DFT results

At the r2SCAN level, MgZnO2 (P-6m2) shows a heat of formation of -2.25 eV atom⁻¹.
According to r2SCAN, a (10-2) slab of beta′-MoO<sub>3</sub> has a surface energy σ of 0.66 J/m^2.
At the r2SCAN level, a (331) slab of cubic Sr<sub>2</sub>Ge (Fm-3m) shows a surface energy σ of 0.57 J/m^2.
At the HSE06 level, orthorhombic MgSiN2 (Pna21) shows a heat of formation of -1.25 eV atom⁻¹.
According to HSE06, cubic K<sub>2</sub>BaAs<sub>6</sub> (Pa-3) has a calculated band gap E<sub>g</sub> of 0.70 eV.
Experimentally, BN (hexagonal B12) has a density of 2.25 g/cm³ (X-ray density). Experimentally, BN (phase not stated) has a cohesive energy of 6.68 eV per atom (heats of formation). At the r2SCAN level, hexagonal BN (P-6m2) shows a density of 2.22 g cm⁻³, an E<sub>hull</sub> (compound itself excluded from the hull) of -1220 meV per atom and a cohesive energy of 6.87 eV atom⁻¹.
At the r2SCAN+U level, ZnCrRhO4 (P4122) shows a heat of formation of -1.75 eV atom⁻¹.
In experiments on SiTe2 (phase not stated), the density is 4.39 g/cm³. At the HSE06 level, SiTe2 (I-42d) shows a calculated direct band gap of 2.24 eV, a calculated E<sub>g</sub> (with SOC) of 1.61 eV, a density of 4.53 g cm⁻³ and an E<sub>hull</sub> (compound itself excluded from the hull) of 15 meV per atom.
At the r2SCAN level, orthorhombic GaSbO<sub>4</sub> (Cmmm) shows a BTE-calculated LTC along the a axis at room temperature using r2SCAN of 36.68 W/mK, a b-axis κ<sub>l</sub> at room temperature obtained by solving the BTE with the r²SCAN functional of 19.00 W/mK, a κ<sub>L</sub>,c(300 K) from DFT (r2SCAN) + phonon BTE of 44.16 W/mK, a phonon mean free path at 50% cumulative lattice thermal conductivity at room temperature (BTE, r2SCAN) of 61.6 nm, an average LTC at room temperature excluding isotope scattering, from r2SCAN Boltzmann transport calculations of 33.70 W/mK and a 4-phonon to total scattering rate ratio for heat-carrying modes (phonon BTE, r2SCAN, 300 K) of 4.4 %.
According to r2SCAN, rhombohedral Ba<sub>2</sub>SnWO<sub>6</sub> (R3) has an atomic volume of 16.9 A^3/atom.
According to r2SCAN, Mn2Fe3Al3 (C2/m) has a site magnetic moment (max.) of 2.82 μB, a magnetisation μ<sub>0M</sub> of 1.43 T and a magnitude of the spin polarisation of the Fermi-level density of states of 30 %.
According to r2SCAN, orthorhombic Li<sub>2</sub>CrTi<sub>9</sub>N<sub>12</sub> (Cmmm) has a heat of formation of -1.71 eV atom⁻¹.
According to r2SCAN, half-Heusler ZrPtSn has a density of 10.37 g cm⁻³, an E<sub>hull</sub> (compound itself excluded from the hull) of -267 meV per atom and a cohesive energy of 6.03 eV atom⁻¹.
At the r2SCAN+U level, tetragonal Cu<sub>2</sub>Be<sub>4</sub>SiO<sub>8</sub> (P4<sub>2</sub>/mcm) shows a shear modulus G of 78 GPa and a modulus of elasticity of 205 GPa.
According to r2SCAN+rVV10, monoclinic OsPS (P2<sub>1</sub>/c) has a heat of formation of -0.58 eV atom⁻¹.
According to r2SCAN, the (101) surface of Rb8Ta6O19 (I4/m) has a surface energy σ of 0.29 J/m^2.
According to r2SCAN, Mg2SnO4 (Cmmm) has an atomic volume of 11.6 A^3/atom.
At the HSE06 level, tetragonal SrSe<sub>3</sub> (P4/n) shows a calculated band gap E<sub>g</sub> of 1.98 eV.
According to r2SCAN, PrOs2 (Fd-3m) has a heat of formation of -0.04 eV atom⁻¹.
At the r2SCAN level, rhombohedral HgCdTeSe (R3m) shows an atomic volume of 32.2 A^3/atom.
At the r2SCAN+U level, orthorhombic NbMoO<sub>4</sub> (P2<sub>1</sub>2<sub>1</sub>2) shows an atomic volume of 11.8 A^3/atom.
At the r2SCAN level, trigonal Ca<sub>2</sub>InO(OH)<sub>3</sub> (P3m1) shows a magnetic moment per atom of 0.00 μB/atom.
At the r2SCAN level, the (0001) surface of ScTaB4 (P6/mmm) shows a WF of 3.39 eV.
Experimentally, HBO2 (II, P21/c) has a static permittivity of 4.21 (ceramic, microwave frequency, cold sintered, 94.5% dense). According to r2SCAN, monoclinic HBO<sub>2</sub> (Cc) has a static dielectric constant κ of 5.8.
According to r2SCAN+rVV10, a (10-12) slab of hexagonal Ti<sub>6</sub>Ru<sub>6</sub>AsP<sub>5</sub> (P-62m) has a surface energy σ of 2.27 J/m^2.
At the r2SCAN+U level, rhombohedral Cu<sub>4</sub>Co<sub>3</sub>AlO<sub>8</sub> (R-3m) shows a density of 6.16 g cm⁻³ and an E<sub>hull</sub> (compound itself excluded from the hull) of 0 meV per atom.
At the r2SCAN level, tetragonal Li<sub>4</sub>MgZr<sub>15</sub>N<sub>20</sub> (P4/m) shows a photon-energy span of the optically clear window above the lowest-lying plasmon mode of 0.39 eV, a spectral bandwidth of optical hyperbolicity of 0.00 eV, a C*<sub>ab</sub> of 20, a CIELAB L* of 41, an a* value of -12 and a b* (yellowness/blueness) of -16.
According to r2SCAN, hexagonal TaWGe (P-62m) has a magnetic moment per atom of 0.00 μB/atom.
At the r2SCAN+rVV10, Reuss's bound at 300 K level, cubic Li<sub>2</sub>CuP (F-43m) shows a r2SCAN Reuss-averaged bulk modulus at room temperature of 70.7 GPa.
At the full matrix elements in PBEsol, on HSE06's bands level, zinc-blende GeC (F-43m) (carriers: both) shows an electron mobility μ<sub>e</sub> (full matrix elements) of 980 cm2/V·s and a μ<sub>h</sub> from full matrix elements of 370 cm2/V·s.
According to r2SCAN, hexagonal Co<sub>3</sub>Ge<sub>2</sub>Si (P-6) has an atomic volume of 13.1 A^3/atom.
According to the Boltzmann equation for a metal (on r2SCAN's electron-phonon coupling, with PBEsol's spin-orbit correction), tetragonal Y<sub>3</sub>Pd<sub>7</sub>Au<sub>2</sub> (P4/mmm) (spin-orbit: if heavy) has a ρ<sub>ph</sub>(300 K) of 4.77 μΩ cm, a lowest principal value of ρ<sub>e</sub>-ph at room temperature from r2SCAN with any correction for spin-orbit interaction of 4.69 μΩ cm, a resistivity along the most resistive direction divided by that along the least resistive (r²SCAN, any spin-orbit correction included) of 1.05, an electron mean free path λ at room temperature (r2SCAN, with any SOC correction) of 67.5 nm, an electron transport relaxation time τ<sub>tr</sub> at room temperature (Drude model, r2SCAN, incl. any SOC correction) of 72.8 fs and a line resistivity at 8 nm linewidth and 300 K (square cross-section, r2SCAN with any spin-orbit coupling correction) of 19.6 μΩ cm.